First-principles data

We ran HSE06 hybrid DFT on RhIrCu6 in P4/mmm and found that its calculated band gap is 0.00 eV.